First-principles data

Ba2CePtO6 in Fm-3m, (110) surface, ending in 2 O over Ba2CePtO2 by r2SCAN -> isotropic surface stress f (tensile positive) -2.5 N/m
Sn3Y10Sb3 in No. 189, (10-11) surface, 2 Y termination above Sn by r2SCAN -> workfunction 3.0 eV
Sr2GeSe4 in No. 40, Ni replacing Ge (Ni_{Ge}), growth conditions most conducive to defect formation by r2SCAN+rVV10 with HSE06 band edges -> defect formation energy at the valence band maximum (q = +2) 1.34 eV, defect formation energy at the valence band maximum (q = +1) 1.59 eV, defect formation energy at the valence band maximum (q = 0) 2.18 eV, defect formation energy at the valence band maximum (q = -1) 3.14 eV, defect formation energy at the valence band maximum (q = -2) 5.01 eV, defect formation energy at the valence band maximum (q = -3) 8.08 eV
dreyerite (bismuth vanadate), neutral missing vanadium atom (Va_{V}), V-rich conditions by r2SCAN -> unrelaxed defect formation energy 16.76 eV, total moment difference (final − initial) 1 μ_B
Ti3Y4GeO14 in No. 166, missing Y atom (v_{Y}), Wyckoff site 3a, (x, y, z) = (0, 0, 0), atomic chemical potentials minimizing the defect formation energy by r2SCAN with HSE06 band edges -> defect formation enthalpy with the Fermi energy at midgap 0.59 eV
baddeleyite-type hafnium oxide, La–Li defect pair (La_{Hf}–Li_{i}) by PBE0 (remark: some electrons of La_Hf–Li_i(-1) may be the host's own; some electrons of La_Hf–Li_i(-2) may be the host's own) -> (−/2−) thermodynamic transition level above the valence band edge 5.99 eV
α-Ga5Fe6, (11-1) surface, a half-occupied layer of Ga termination above Ga, Fe, Ga, Fe, 2 Ga and Fe by r2SCAN -> workfunction 4.4 eV
yttrium oxyfluoride in No. 62, missing O atom (v_{O}) by r2SCAN with HSE06 band edges -> (2+/+) thermodynamic transition level above the valence band edge 3.61 eV, (2+/+) thermodynamic transition level below the conduction band edge 3.04 eV, (+/0) thermodynamic transition level above the valence band edge 4.40 eV, (+/0) thermodynamic transition level below the conduction band edge 2.25 eV, (0/−) thermodynamic transition level above the valence band edge 5.98 eV, (0/−) thermodynamic transition level below the conduction band edge 0.67 eV
Sc2SbS in Pnma, neutral S vacancy, S-rich by r2SCAN -> defect formation energy 4.9 eV
Ce2NiGa10 in I4/mmm, (001) surface, ending in half a plane of Ga over Ga and Ce by r2SCAN -> displacement of surface gallium atoms away from the middle of the slab -0.79 Å
ordered Sn0.75Ge0.25O2 in No. 71, interstitial Ge (Ge_{i}) by r2SCAN with HSE06 band edges (remark: further charges may be stable) -> (4+/2+) thermodynamic transition level above the valence band edge 1.76 eV, (4+/2+) thermodynamic transition level below the conduction band edge 1.11 eV, (2+/+) thermodynamic transition level above the valence band edge 2.79 eV, (2+/+) thermodynamic transition level below the conduction band edge 0.08 eV, (+/0) thermodynamic transition level above the valence band edge 2.85 eV, (+/0) thermodynamic transition level below the conduction band edge 0.02 eV
HP-clinoenstatite magnesium metasilicate, interstitial Si (Si_{i}), growth conditions most conducive to defect formation by r2SCAN with HSE06 band edges -> defect formation energy at the valence band maximum (q = -2) 18.87 eV